* cubic Fe2VAl intermetallic [F-43m, #216]: r2SCAN D_calc 6.13 g cm⁻³, formation energy ΔE_cp relative to the most competing phases 134 meV/atom, energy of cohesion 4.53 eV atom⁻¹, total DOS at the Fermi energy 0.77 per eV per atom
* hexagonal CSi3V2Zr3 [P63/mcm, #193]: PBEsol D_calc 5.97 g cm⁻³, formation energy ΔE_cp relative to the most competing phases 6 meV/atom, total DOS at the Fermi energy 0.26 per eV per atom
* tetragonal CsHf8Nb8Sb9Si16Te7 [P4mm, #99]: r2SCAN+rVV10 D_calc 6.86 g cm⁻³, formation energy ΔE_cp relative to the most competing phases 49 meV/atom, energy of cohesion 5.28 eV atom⁻¹, total DOS at the Fermi energy 0.24 per eV per atom
* Ir2W3O12 [Cmm2]: r2SCAN D_calc 9.45 g cm⁻³, formation energy ΔE_cp relative to the most competing phases 160 meV/atom, energy of cohesion 5.97 eV atom⁻¹
* cubic rubidium silver terbium chloride Rb2AgTbCl6 [Fm-3m, #225]: r2SCAN+rVV10 D_calc 3.65 g cm⁻³, formation energy ΔE_cp relative to the most competing phases 33 meV/atom
* tetragonal Ta2WZn2 intermetallic [I4/mmm, #139]: r2SCAN D_calc 13.85 g cm⁻³, formation energy ΔE_cp relative to the most competing phases 252 meV/atom, energy of cohesion 5.26 eV atom⁻¹, total DOS at the Fermi energy 0.58 per eV per atom
* hexagonal hafnium molybdenum nitride Hf2Mo3N6 [P63/mcm, #193]: r2SCAN D_calc 9.88 g cm⁻³, formation energy ΔE_cp relative to the most competing phases 67 meV/atom, energy of cohesion 6.36 eV atom⁻¹, total DOS at the Fermi energy 0.43 per eV per atom
* orthorhombic CoFeHfScSi2 [Pmn21, #31]: r2SCAN D_calc 7.51 g cm⁻³, formation energy ΔE_cp relative to the most competing phases 30 meV/atom, energy of cohesion 5.56 eV atom⁻¹, total DOS at the Fermi energy 0.37 per eV per atom
* rhombohedral magnesium aluminum selenide MgAl2Se4 [R-3m, #166]: optB86b-vdW D_calc 3.86 g cm⁻³, formation energy ΔE_cp relative to the most competing phases 29 meV/atom
* orthorhombic CuMg24O32V3Zn4 [Immm, #71]: r2SCAN+U D_calc 4.31 g cm⁻³, formation energy ΔE_cp relative to the most competing phases 75 meV/atom
* TaW4C5 [P63/mmc]: r2SCAN D_calc 15.25 g cm⁻³, formation energy ΔE_cp relative to the most competing phases 99 meV/atom, energy of cohesion 7.97 eV atom⁻¹, total DOS at the Fermi energy 0.21 per eV per atom
* cubic magnesium orthosilicate [Fd-3m, #227]: r2SCAN D_calc 3.58 g cm⁻³, formation energy ΔE_cp relative to the most competing phases 53 meV/atom, energy of cohesion 5.80 eV atom⁻¹; vs measured: density = 3.548 g/cm³ (γ-spinel)
* K4TlVMo2O12 [P-1]: r2SCAN D_calc 3.73 g cm⁻³, energy of cohesion 4.90 eV atom⁻¹
* rhombohedral beryllium hafnium nitride Be2HfN2 [R-3m, #166]: r2SCAN D_calc 7.16 g cm⁻³, formation energy ΔE_cp relative to the most competing phases 386 meV/atom, energy of cohesion 5.73 eV atom⁻¹, total DOS at the Fermi energy 0.08 per eV per atom
* B2 AlPd: r2SCAN D_calc 7.80 g cm⁻³, formation energy ΔE_cp relative to the most competing phases 35 meV/atom, energy of cohesion 4.74 eV atom⁻¹, total DOS at the Fermi energy 0.30 per eV per atom; vs measured: density = 7.812 g/cm³ (cubic, phase stable above 1128 K, X-ray)
* trigonal GeNiO6Te [P-31c, #163]: r2SCAN+U D_calc 6.19 g cm⁻³, formation energy ΔE_cp relative to the most competing phases 18 meV/atom
* LaCuI4 [P4/nbm]: r2SCAN+D4 D_calc 5.46 g cm⁻³, formation energy ΔE_cp relative to the most competing phases 35 meV/atom
* trigonal cesium yttrium zirconium nitride CsY3Zr5N9 [P3m1, #156]: r2SCAN+rVV10 D_calc 6.52 g cm⁻³, energy of cohesion 6.69 eV atom⁻¹, total DOS at the Fermi energy 0.181 per eV per atom
* tetragonal Cr4Gd4O20Si [I41/amd, #141]: r2SCAN D_calc 4.92 g cm⁻³, formation energy ΔE_cp relative to the most competing phases -12 meV/atom, energy of cohesion 5.86 eV atom⁻¹
* cubic Ta3Ru8Al3Sn2 intermetallic [Pm-3m, #221]: r2SCAN D_calc 11.61 g cm⁻³, formation energy ΔE_cp relative to the most competing phases 24 meV/atom, energy of cohesion 6.35 eV atom⁻¹, total DOS at the Fermi energy 0.02 per eV per atom
* tetragonal Al2LaO12Sr3Ta2 [P-4m2, #115]: r2SCAN D_calc 7.06 g cm⁻³, formation energy ΔE_cp relative to the most competing phases 63 meV/atom, energy of cohesion 6.65 eV atom⁻¹, total DOS at the Fermi energy 0.24 per eV per atom
* tetragonal platinum germanide Pt11Ge6 [P-4m2, #115]: PBEsol D_calc 14.80 g cm⁻³, formation energy ΔE_cp relative to the most competing phases 55 meV/atom, total DOS at the Fermi energy 0.33 per eV per atom
* tetragonal Li2TiTaAl4 intermetallic [P4/mmm, #123]: PBEsol D_calc 4.80 g cm⁻³, formation energy ΔE_cp relative to the most competing phases 54 meV/atom, total DOS at the Fermi energy 0.24 per eV per atom
* orthorhombic beryllium silicon nitride: r2SCAN D_calc 3.24 g cm⁻³, energy of cohesion 5.91 eV atom⁻¹; vs measured: density = 3.24 g/cm³ (298 K, X-ray)
* trigonal Ge2Hf11N10 [P-3m1, #164]: r2SCAN D_calc 12.71 g cm⁻³, formation energy ΔE_cp relative to the most competing phases 97 meV/atom, energy of cohesion 7.10 eV atom⁻¹, total DOS at the Fermi energy 0.25 per eV per atom
* tetragonal uranium cobalt boride UCo2B2 [I4/mmm, #139]: r2SCAN D_calc 10.89 g cm⁻³, formation energy ΔE_cp relative to the most competing phases 32 meV/atom, energy of cohesion 5.83 eV atom⁻¹, total DOS at the Fermi energy 0.34 per eV per atom
* monoclinic Mn2Ni3Al5 intermetallic [C2/m, #12]: r2SCAN D_calc 5.60 g cm⁻³, formation energy ΔE_cp relative to the most competing phases 80 meV/atom, energy of cohesion 4.29 eV atom⁻¹, total DOS at the Fermi energy 0.43 per eV per atom
* monoclinic sodium titanium oxide Na2TiO3 [Cc, #9]: r2SCAN D_calc 2.68 g cm⁻³, formation energy ΔE_cp relative to the most competing phases 74 meV/atom, energy of cohesion 5.15 eV atom⁻¹; vs measured: Na2TiO3 (phase not stated): density = 3.19 g/cm³
* Ba2La2Cu5Au [P-3m1]: r2SCAN D_calc 6.51 g cm⁻³, formation energy ΔE_cp relative to the most competing phases 37 meV/atom, energy of cohesion 3.74 eV atom⁻¹, total DOS at the Fermi energy 0.70 per eV per atom
* tetragonal scandium aluminum selenide Sc12AlSe16 [P-4m2, #115]: r2SCAN D_calc 4.71 g cm⁻³, formation energy ΔE_cp relative to the most competing phases 58 meV/atom, energy of cohesion 5.03 eV atom⁻¹, total DOS at the Fermi energy 0.38 per eV per atom
* monoclinic tungsten molybdenum oxide WMoO6 [P21, #4]: r2SCAN+rVV10 D_calc 6.15 g cm⁻³, formation energy ΔE_cp relative to the most competing phases 0 meV/atom, energy of cohesion 6.15 eV atom⁻¹
* hexagonal chromium nickel phosphide CrNiP2 [P63/mmc, #194]: r2SCAN D_calc 5.72 g cm⁻³, formation energy ΔE_cp relative to the most competing phases 106 meV/atom, energy of cohesion 4.16 eV atom⁻¹, total DOS at the Fermi energy 0.40 per eV per atom